At the HSE level, Sr2Sn3O8 (space group C2/m, #12) shows an optical transition energy (median) of 10.89 eV. According to GW (G0W0 from HSE06), Ag2InAsSe4 (space group Aem2, #39) has a calculated electronic band gap of 2.0 eV. According to MACE-MPA-0 (machine-learned potential), a neutral vacant Mo site (next to 6 Mo and 6 Pt) in Mo5Pt4 (space group I4/mmm, #139) (Mo-rich environment, 27 atoms per supercell) has a formation energy of 1.9 eV. At the LDA level, a (111) surface slab of TiAl3 (around 9 angstroms thick, outermost aluminum swapped out for rhodium) shows an average DOS within approximately ±0.2 eV of the Fermi level of 0.806 states/eV per atom. According to GGA-PBEsol, Tl2PtCl6 (111) (space group Fm-3m, #225) (11.2 Å slab) has a calculated lowest direct bandgap of 1.607 eV. At the GGA-PBEsol level, MnFeAu4Ag12 (space group P-1) shows a magnetic moment of 0.4 μ_B/atom. According to GGA-PBEsol, a neutral Ag antisite on the Pd site in β-Mn-type Pd3Ag2S (24-atom simulation cell) has an average DOS within approximately ±0.4 eV of the Fermi level of 0.340 states/eV per atom. At the HISS level, a N dopant on an O site in Ba3InO (space group Pm-3m, #221) (25% N doping) shows an average DOS within approximately ±0.4 eV of the Fermi level of 0.696 states/eV per atom. According to MS-B86bl, a freestanding sheet of Te2SeO7 (space group Pmn2_1, #31) (2-layer-thick film) has a valence band maximum below the vacuum level of 8.1 eV. According to r2SCAN+D3(BJ), TiCl2 (space group C2/m) has a calculated electronic band gap of 0.3 eV. According to r2SCAN+SOC, a neutral Ag antisite on the Sc site (next to 4 Ag and 9 Sc) in Sc4RuAg (space group P4/mmm, #123) (relative to the pure elements, supercell of 24 atoms) has a formation energy of 0.0 eV. At the HSE level, SnTaO3 (100) (space group C2, #5) (5.2 Å slab) shows an EA of 4.1 eV. At the r²SCAN level, Mg6Ir2Rh (10-10) (space group P-3m1, #164) (7.8 Å slab) shows a mean NN distance of 2.584 Å, a distance between the top and bottom atomic planes of the slab of 6.332 Å and a closest atom–atom distance of 2.544 Å. At the r2SCAN+rVV10 level, an Al dopant on a Sn site in SnGeSe2 (space group Pmn2_1, #31) (25% Al doping) shows a unit cell dimension a of 3.923 Å, a cell length b of 11.16 Å, a unit cell dimension c of 4.569 Å, a doped-site bond distance d_avg, averaged over the 3 nearest neighbours of 2.454 Å and a relative change in volume per atom of -1.752 %. According to LDA, a Sb dopant on a Si site in ZnSiO3 (space group Ibam, #72) (substituted fraction x = 1/8) (remark: doubtful: it includes the strain energy of another functional's geometry) has a substitutional energy of 6.4 eV. According to r2SCAN-L, Ni3CuAl3 (space group R3m) has an average DOS within approximately ±0.2 eV of the Fermi level of 0.916 states/eV per atom. At the MACE-MPA-0 (machine-learned potential) level, Ba4Ti4P7N (space group I-42m, #121) shows an enthalpy of formation of -1.0 eV/atom. According to LDA, InGaBi2 (110) (space group I-42d, #122) (4.6 Å slab) has an EA of 3.8 eV. At the GGA-PBEsol level, the (110) surface of Fe3AlSi2 (space group P4/mmm) (3.9 Å film) shows a magnetic moment of 0.7 μ_B/atom. At the r²SCAN level, a neutral vacant Ta site (3-fold site) in Ta4B3Sn (space group P6_3/mmc, #194) (relative to the pure elements, supercell of 48 atoms) shows a formation energy of 3.5 eV. According to TM, YPo (space group Fm-3m, #225) has a calculated electronic band gap of 0.0 eV. At the r²SCAN level, a neutral Sb-on-P antisite in B4PAsSb2 (space group I-42m) (40-atom cell) shows a calculated largest eigenvalue gap in the neighborhood of the Fermi level of 0.892 eV and a calculated HOMO-LUMO gap of 0.892 eV. According to r²SCAN, an As dopant on a Ge site in BaMgAgGe2 (space group I-4m2, #119) (substituted fraction x = 1/10) has a unit cell dimension a of 4.582 Å, a unit cell dimension c of 11.26 Å, a doped-site bond distance d_avg, averaged over the 5 nearest neighbours of 2.782 Å and a relative change in volume per atom of 0.104 %. According to HSE, CuV2O6 (110) (space group P-1, #2) (9.6 Å slab) has a valence band maximum below the vacuum level of 9.2 eV.